According to r2SCAN, C interstitial at the asymmetric Σ75 (3 -4 0)/(2 -11 10) grain boundary in fcc Rh (misorientation 52.2°) (site no. 128 of 141 in order of increasing energy from a machine-learning potential, 0.92 solutes per nm²) (remark: not checked against measurements) has a segregation energy vs. lowest-energy bulk site in Rh (E_seg < 0: bound) of 0.73 eV.